Calculated properties

[HSE06-D3(BJ)//r2SCAN+rVV10] AlN(101̄0) passivated with one NH₂ group per top-layer Al and one H atom per top-layer N, reaction N-H* + N-Al(NH2)2* → (N)2Al(NH2)* + NH3 (condensation; following N-H* + AlMe3 → N-AlMe2* + CH4 and then N-AlMe2* + NH3 → N-AlMe(NH2)* + CH4 and then N-AlMe(NH2)* + NH3 → N-Al(NH2)2* + CH4; the grafted Al is bonded to one N and one NH2 of the surface), cell area 0.93 nm² (remark: not checked against measurements; may be largely strain): activation energy = 0.60 eV, transition-state energy relative to the adsorbed products = 0.28 eV
[binary-encounter-Bethe (BEB) theory on Hartree-Fock orbitals with an ωB97M-V threshold] gaseous WCl5(NMe3), name: pentachloro(trimethylamine)tungsten (remark: not checked against measurements; its ionization threshold is unsure): electron-impact total ionization cross section (TICS) at 70 eV = 28.8 Å², electron-impact total ionization cross section (TICS) at 100 eV = 28.1 Å², electron-impact total ionization cross section (TICS) at 200 eV = 22.2 Å², electron-impact total ionization cross section (TICS) at 500 eV = 13.0 Å², electron-impact total ionization cross section (TICS) at 1000 eV = 7.83 Å²
[DFT (r2SCAN)] 4H-carborundum [No. 186], vacancy–F complex (VSi–FC), 4H, q = -2, point group C1 (approximately Cs): bond length r(F–Si) in the defect centre = 1.629 Å, net spin magnetic moment = 1 μ_B
[DFT (r2SCAN)] polar orthorhombic (Pca21) HfO2 with Al on 6.25% of the cation sites and W on 3.12% of the cation sites, stress-free, one quasi-random Hf29Al2WO64 cell, uniform polarization reversal through the tetragonal structure (remark: the same calculation in r2SCAN+rVV10 missed its lab check; the tetragonal structure is distorted; real films switch at far lower fields): intrinsic switching field from the maximum slope of the energy path, forward = 10.1 MV/cm, intrinsic switching field from the maximum slope of the energy path, backward = 9.8 MV/cm
[DD-r2SCAN] Si2N2O [Cmc21], Sb on Si's site, net spin 0 μB at charge +1 and 1 μB at charge 0: donor level (+/0) above E_v = 4.04 eV, donor level (+/0) below E_c = 4.01 eV
[PBEsol ΔSCF on r2SCAN+rVV10 geometries] low-cristobalite SiO₂(101) with surface fluorine at an areal density of 4.9 nm⁻², surface F atom (bonded to Si, and to Hf of the adsorbate; level with the adsorbate-free surface's top heavy atom) beside intact adsorbed Hf(NEtMe)4, surface coverage 0.61 nm⁻² (remark: its lab check passed, but had no case like this): F 1s binding energy (referenced to the vacuum level of the adsorbate-free surface, calibrated to one measured line) = 691.63 eV
[DFT (r2SCAN)] diamond-cubic Ge [Fd-3m], In on Ge's site next to a vacancy of Ge, in its lowest form at each charge (remark: the spin is unsure): charge-state -1 relaxation volume, Fermi level pinned to the valence band edge = -15.9 Å3, relaxation volume in charge state -1 with the Fermi level at the conduction band minimum = -23.3 Å3, dE_f/dε_∥ ((001) biaxial strain, tension positive, charge state -1, E_F = E_VBM) = 93 meV/%, strain derivative of the defect formation energy for uniaxial stress along [110] (tensile strain positive), charge state -1, E_F at the VBM, minimum over defect orientations = -6 meV/%, strain coefficient of the formation energy (tension positive) for uniaxial loading along [110] with free lateral relaxation, most positive over orientations, charge -1, Fermi level at E_V = 96 meV/%
[binary-encounter-Bethe (BEB) theory on G0W0 levels//ωB97X-D3(BJ)] gaseous TeCl(NHtBu), name: (tert-butylamido)chlorotellurium (remark: this method missed its lab check): σ_max (total electron-impact ionization) = 23.1 Å²
[binary-encounter-Bethe (BEB) theory on Hartree-Fock orbitals with an ωB97M-V threshold] gaseous Pt(MeCp)Me2(NH2), name: amidodimethyl(methylcyclopentadienyl)platinum (remark: not checked against measurements): electron-impact total ionization cross section (TICS) at 8 eV = 0.00750 Å², electron-impact total ionization cross section (TICS) at 10 eV = 0.877 Å², electron-impact total ionization cross section (TICS) at 12 eV = 1.97 Å², electron-impact total ionization cross section (TICS) at 15 eV = 4.37 Å², electron-impact total ionization cross section (TICS) at 20 eV = 10.1 Å², electron-impact total ionization cross section (TICS) at 30 eV = 18.8 Å²
[rev-vdW-DF2] lone chromium adatom on otherwise adsorbate-free β-Mo₂N(001) (remark: the same calculation in r2SCAN+rVV10 missed its lab check on metal adatoms): energy of adsorption from the free atom (negative for stable adsorption) = -2.645 eV
[HSE06 on r2SCAN geometries] amorphous In-Ga oxide (In:Ga = 1:2), O atom (bonded to 1 In and 2 Ga; 3.39 Å from the defect) at an O vacancy (charge +2; the missing O was bonded to 1 In and 3 Ga; nearest metals Ga at 1.8 Å, Ga at 2.3 Å, In at 2.8 Å, Ga at 3.2 Å and Ga at 3.5 Å) (remark: such values missed their lab check; a learned potential made the glass): ¹⁷O C_Q = 6.77 MHz
[r2SCAN+rVV10] shorted metal-ferroelectric-metal structure of Pca2_1 Hf₀.₅Zr₀.₅O₂(001) with W(110) as top and bottom electrodes, N = 8 cation planes, ordered solid solution, bcc W coherently strained to the film, abrupt single-domain slab, polarization measured from cubic Fm-3m fluorite, P along bottom→top, one H atom inserted between cation planes 1 and 2 from the bottom, one H per 79 Å² in-plane, neutral cell, planes indexed from the interface the polarization points away from (remark: not checked against measurements): band shift ΔE in cation layer 7 (defective minus pristine, Fermi levels aligned) = -0.05 eV, band shift ΔE in cation layer 8 (defective minus pristine, Fermi levels aligned) = 0.00 eV
[DFT (r2SCAN)] elemental silicon (Si) [No. 194], brittle cleavage parallel to the (0001) crystallographic plane, lonsdaleite-type (hexagonal diamond) (remark: this method missed its lab check; may depend on the slab's thickness; leaves out plastic flow and lattice trapping): critical mode-I stress intensity factor from the Griffith criterion = 0.73 MPa m^0.5
[r2SCAN with half a core hole] amorphous oxide of In and Zn in the atomic ratio 1:5, mean spectrum of 8 random O atoms, quenched, defect-free, sample ID 3, 1 eV broadening applied, energy calibrant: measured ZnO peak (remark: such values missed their lab check; a learned potential made the glass): E_onset (O K-edge, σ = 0.25 Mb) = 531.73 eV, O K-edge XAS centroid (528–548 eV) = 538.83 eV, location of the 1st of 2 maxima in the O K-edge absorption cross-section = 533.9 eV, energy of the 2nd of 2 maxima in the oxygen K-edge X-ray absorption spectrum = 537.2 eV
[RPBE//rev-vdW-DF2] dissociation of adsorbed CH₃C(O)CHCCH to adsorbed CH₂C(O)CHCCH and H on Sc/Si-terminated ScSi(010) (unit cell with c < a < b) (remark: not checked against measurements): reaction energy with each species adsorbed separately = 0.37 eV
[CCSD(T)//ωB97X-D3(BJ)] gas-phase dissociative ionization e⁻ + YEt2(NH2) → YEt(NH2)⁺ (rearranged) + C2H5 + 2 e⁻ (remark: not checked against measurements): thermodynamic energy threshold E_thr at 0 K = 8.07 eV
[LAK on r2SCAN geometries] amorphous indium gallium zinc oxide with an atomic ratio of In:Ga:Zn = 2:1:1, In atom (bonded to 5 O; to 6 O without the defect; 2.42 Å from the defect) at an O vacancy (charge +2; the missing O was bonded to 3 In and 1 Zn; nearest metals In at 2.2 Å, In at 2.4 Å, In at 2.4 Å, Zn at 2.9 Å and Ga at 3.5 Å) (remark: such values missed their lab check, which had only other elements; a learned potential made the glass; includes a lasting rearrangement of the glass): ¹¹⁵In NMR quadrupolar coupling parameter C_Q = 273 MHz
[hybrid DFT (HSE06)] wurtzite zinc monoxide, Mg–Li complex (MgZn–LiZn), charge 0, spin 1/2, about Cs symmetry, nucleus: Zn with 4 O at 1.93 to 2.02 Å, 2.02 Å from the atom with the most spin (remark: the isotropic part lacks core polarization): isotropic part of the zinc-67 hyperfine coupling = -19.6 MHz, b(⁶⁷Zn) (hyperfine convention A∥ = a + 2b) = 2.45 MHz
[DFT (r2SCAN)] amorphous indium gallium zinc oxide with an atomic ratio of In:Ga:Zn = 1:1:4, O atom (bonded to 2 In and 2 Zn; 3.22 Å from the defect) at an O vacancy with one H 3.4 Å away (charge -1; as H on metal; the missing O was bonded to 1 Ga and 2 Zn; the metals nearest to the vacant site are Zn at 1.6 Å, Zn at 1.7 Å, Zn at 2.1 Å, Zn at 2.2 Å and Zn at 3.3 Å) (remark: not checked against measurements; a learned potential made the glass; it may ionize in a larger cell; metals trap two of the electrons, and in HSE06 such forms are almost never as stable as charge +1; includes a lasting rearrangement of the glass; without the cell's charged background, about 0.2 eV higher per unit of positive charge; with the core hole its sign may differ): O 1s binding energy shift in the initial-state approximation, relative to the O mean in the pristine film = -0.13 eV, ΔE_B(O 1s, initial state) with respect to the same site in the defect-free cell = -0.06 eV
[r2SCAN+rVV10] La₂O₃ glass, reaction La-O + CH3OH → La-OCH3 + H-O of one molecule with one La-O bond, one representative 2.41 Å bond, the attacked lanthanum having 6 O neighbours and the leaving O having 4 La neighbours at 95°, 98° and 110° from the bond, in the reacted configuration (remark: a learned potential made the glass; other bonds change too; the molecule falls apart with no barrier; the attacked bond doesn't fully break; the search may have missed a lower form): internuclear distance r between the attacked lanthanum and the leaving oxygen = 2.65 Å, internuclear distance r between the attacked lanthanum and the oxygen of the attacking molecule = 2.65 Å, r(O_mol···H_transferred) = 1.54 Å, distance between the leaving O and the transferred H = 1.01 Å
[r2SCAN on r2SCAN+rVV10 geometries] OH-terminated amorphous HfO₂ (6.7 OH nm⁻²), surface O atom (bonded to H and Hf, and to Ti of the adsorbate; accepting an H bond from O; 1.7 Å below the adsorbate-free surface's top heavy atom) beside the adsorbed product of the step O-H* + Ti(OiPr)4 → O-Ti(OiPr)3* + iPrOH, surface coverage 0.84 nm⁻² (remark: one small patch, and a learned potential made the glass; the product may have lower forms): Q_Bader of O (ground state) = -1.36 e, final-state partial charge on O from Bader analysis, including the charge of the core hole = -0.86 e
[r2SCAN+rVV10] amorphous GeS2, reaction Ge-S + NH3 → Ge-NH2 + H-S of one molecule with one Ge-S bond, at one 2.22 Å bond picked as typical, with the attacked Ge bonded to 4 S, and the leaving S to 2 Ge at an angle of 100° to the bond, in the product (remark: a learned potential made the glass; other bonds change too): net Bader charge of the germanium atom under attack = 1.60 e, Bader charge on the leaving S atom = -0.30 e, Bader effective charge of the N atom originating from the molecule = -1.35 e, Bader charge on the transferred H atom = 0.00 e
[HISS] rutile germanium oxide, Ge-site Ni (NiGe), M_tot = 0 μ_B at q = 0, M_tot = 1 μ_B at q = -1 (remark: such values missed their lab check): emission linewidth at 0 K for electron capture by the 0 charge state = 0.67 eV
[r2SCAN+rVV10] Mn_5 on clean GaAs(110), most stable configuration found, no reaction with the surface (remark: this method missed its lab check; an atom lies within the surface; may include a change of the surface itself; includes a change of depth between the clusters; a larger cell may hold a lower, longer shape; rests on an intact structure that is metastable against reacting with the surface; the flat form isn't level): energy to remove one atom from the cluster as an isolated adatom = 0.30 eV
[RPBE on r2SCAN geometries] HfB2 [P6/mmm], Cr migration by the vacancy mechanism, on Hf's site, paired with a vacancy of Hf: m_Cr at the TS = 1.42 μ_B
[PBE0-D3(BJ)//ωB97X-D3(BJ)] pre-reactive complex for the protonolysis reaction W(NH₂)₂Cl₄ + NH₃ → W(NH₂)₃Cl₃ + HCl in the gas phase, spin singlet (remark: not checked against measurements): enthalpy relative to the separated reactants at 298 K = -55.9 kJ/mol
[r2SCAN with semicore states] amorphous Ga-Zn oxide (Ga:Zn = 1:5), Zn atom (bonded to 4 O at 1.91 to 2.23 Å), defect-free, quenched sample 4 (remark: such values missed their lab check; a learned potential made the glass): ⁶⁷Zn quadrupole coupling constant (C_Q) = 30.8 MHz
[DFT (r2SCAN)] diffusion of the pair of substitutional Mo and a vacancy on Si sites along the Σ11 (113)[1-10] symmetric tilt grain boundary in fluorite NiSi2 (remark: not checked against measurements; not relaxed in its magnetic state): segregation energy referenced to the identical defect in bulk NiSi₂ (negative values favor segregation) = -0.37 eV
[rev-vdW-DF2//r2SCAN+rVV10] ZrN(100) surface carrying 9.5 adsorbed iodine atoms per nm², with no adsorbates beforehand, removal of one surface atom as ZrI4(g), 0.84 nm² supercell (remark: not checked against measurements; an upper bound): ΔE_rem (minimum over sites found, any ligands supplied by the surface) = 0.01 eV
[rev-vdW-DF2] CH₃ on Cp-precovered Ir(111) (1.9 Cp/nm²), supercell area of 1.61 nm² (remark: this method missed its lab check on clean surfaces; the layer has a lower arrangement that the search missed): adsorption energy E_ads (negative = bound) = -2.15 eV
[r2SCAN+rVV10//rev-vdW-DF2] reaction RuCp2* → Ru(cyclo[CCHCHCHCH])(Cp)* + H* on Ru(0001) precovered with 3.8 CO per nm², supercell area of 1.59 nm² (remark: the same calculation in rev-vdW-DF2 missed its lab check on clean surfaces' barriers; any barrier to entering the layer is left out): transition-state level on the energy profile, with the gas-phase reactant as zero = -1.41 eV
[DD-r2SCAN] beta-trisilicon tetranitride, O–B complex (ON–BSi), at the N site with 3 Si neighbors (average distance 1.73 Å), spin moment 0 μB in the 0 charge state and 1 μB in the -1 charge state (remark: one charge is never the lowest (negative U); such values missed their lab check): emission linewidth at 0 K for hole capture by the -1 charge state = 0.92 eV